Computed values

Cd4S5Te2Zn3 (R3m), -0.5% (0001) biaxial strain / HISS / calculated band gap Eg 0.8 eV
Br2CdF2Rb2 (I4/mmm) / BEEF-vdW / calculated minimum direct band gap 3.175 eV
In3NPSb (P1) / HSE12s / calculated band gap Eg 0.0 eV
FeSbY3 (Pm-3m) / DFT-PBEsol (remark: doubtful) / lowest optical phonon frequency at Γ (imaginary shown as negative) 71.64 cm^-1
lanthanum fluoride selenide (LaSeF) (Cmcm) / DFT-PBEsol / highest zone-center phonon frequency of the computed cell 381.4 cm^-1
Ge2Si3Sn (I-4m2), under 1 GPa pressure / DFT-r2SCAN / relative volume change -1.256 %
CoCuPd8 (Cmmm), under 9 GPa pressure / DFT-HSE06 / D(E) averaged from about 0.2 eV below to about 0.2 eV above EF 0.499 states/eV per atom / spin polarisation of the electronic states near the Fermi level -61.87 % / max. atomic spin moment ms 2.519 Bohr magnetons
HfPtSe3Te (P3m1), +0.75% (0001) biaxial strain / mTASK / calculated minimum direct band gap 1.190 eV
Ta2TiVN4 (P4mm) / MACE-MPA-0 (machine-learned potential) / shear modulus (VRH average) 105.7 GPa / VRH-averaged elastic modulus E 283.5 GPa / C11 488.1 GPa / C12 298.7 GPa / C13 218.3 GPa / C33 328.1 GPa
Mn2Fe4Al3In3 (I4/mmm) / PBEsol+SOC / magnetization M 1.0 μB/atom
GaAl4N5 (I4/m), +1% uniaxial strain along [001] / DFT-r2SCAN / avg. transverse strain εT -0.285 %
C3TiZr2 (I4/mmm) / DFT-r2SCAN / D(E) averaged from about 0.2 eV below to about 0.2 eV above EF 0.118 states/eV per atom / Drude plasma energy ħω_p averaged over directions 2.811 eV / ħω_p,ab 2.726 eV / (ρλ)_avg over directions 36.43 10⁻¹⁶ Ω m² / ρλ figure of merit for basal-plane transport 38.38 10⁻¹⁶ Ω m² / product of resistivity and electron mean free path along the c direction 33.07 10⁻¹⁶ Ω m²